Pca2_1 Hf₀.₅Zr₀.₅O₂ (100) slab in vacuum (6 cation layers), polar axis c, Hf and Zr in alternate planes, 1 × (3 O replaced by 2 N) on each face per 26 Å² cell by r2SCAN+rVV10 (remark: not checked against measurements) -> percentage change from bulk in the separation of cation layers 2 and 3 (labelled from the positively polarised face) -1.0 %, percentage change from bulk in the separation of cation layers 3 and 4 (labelled from the positively polarised face) 0.2 %